At the LAK level, LaAgGa2Al intermetallic (I-4m2, no. 119) shows a DOS within ~0.2 eV of E_F of 0.252 states/eV per atom.